Computed values

According to HSE06@PBE, Hf3SSe5 in Cm has a calculated smallest direct gap of 1.480 eV. At the DFT (r2SCAN) level, the (001) surface of PtPdSi2 in P2_1/m (18.2 Å film) shows a density of states within about 0.2 eV of the Fermi level of 0.335 states/eV per atom. At the rev-vdW-DF2 level, InAlPSb in R3m shows a density of states within about 0.2 eV of the Fermi level of 0.074 states/eV per atom. At the DFT (PBE) level, La substituting for Ca in CaSrF4 in R-3m (1 in 4) (remark: doubtful) shows a net spin moment of the cell of 0.221 μB and a largest spin moment on one atom of 0.123 μB. At the DFT-LDA level, a V_Se[0] center in Sn2S2SeTe in P3m1 (24-atom cell) shows a density of states within about 0.4 eV of the Fermi level of 0.319 states/eV per atom. At the DFT (PBE) level, the (11-20) surface of HgTiN2 in P3m1 (6.9 Å film) shows a calculated smallest direct gap of 1.503 eV. At the PBE+D3(BJ) level, Sn2GeSe6 in C2/m shows an energy of formation of -0.28 eV/atom. At the MACE-MPA-0 (machine-learned potential) level, Ba2HfPbO6 in P4/mmm shows an energy of formation of -2.68 eV/atom. According to DFT-LDA, a V_Ga[0] center (site 2 of 2) in beta-Ga2Se3 in Cc (30-atom cell) (remark: doubtful: the moment doesn't fit the electron count, so bands are partly filled on this k-mesh) has a net spin moment of the cell of 0.853 μB and a largest spin moment on one atom of 0.285 μB. According to DFT (PBE), the (110) surface of Ta2MoCo in Fm-3m (4.5 Å film) has a net moment of 0.00 μB/atom. At the DFT (PBE) level, a neutral Co vacancy in BeCo2O3 in Imm2 (30-atom cell, from the pure elements) (remark: doubtful) shows a defect formation energy of 0.56 eV. According to DFT-LDA, the (110) surface of Ag in Fm-3m (7.2 Å film) has a calculated band gap of 0.00 eV. In experiments on bulk Ag (Fm-3m), the band gap is 0 eV (a metal, no gap).